| formula | space group | system | experiment | functional | result |
|---|---|---|---|---|---|
| diindium tritelluride (In2Te3) | #8 | carriers: both | In2Te3 (α, cubic, F-43m): hole mass 1.1 m_e | HSE06 with spin-orbit coupling where it matters, averaged at 300 K, over all directions | average hole effective mass (HSE06) 0.76 m₀ |
| ordered Cd0.5Zn0.5Sb2 | #22 | - | - | HSE06 | computed bandgap energy 0.35 eV |